Calculated properties

| crystal | symmetry | system | theory | work function [eV] |
|---|---|---|---|---|
| Zr5Pb3Se | No. 193 | (0001) slab, outermost layer a half-occupied layer of Zr2Se, subsurface Zr3Pb3 | r2SCAN | 3.52 |